We ran r2SCAN meta-GGA on CrZrSe3 (R-3) and found that its principal EFG component Vzz at the Cr site is -0.02 ×10²¹ V/m², its principal EFG component Vzz at the Zr site is -1.00 ×10²¹ V/m², its EFG asymmetry (Zr) is 0.00, its absolute value of eQV_zz/h at the zirconium nucleus is 4.27 MHz, its maximum zirconium nuclear quadrupole resonance (NQR) frequency is 1.28 MHz and its principal EFG component Vzz at the Se site is -10.2 ×10²¹ V/m².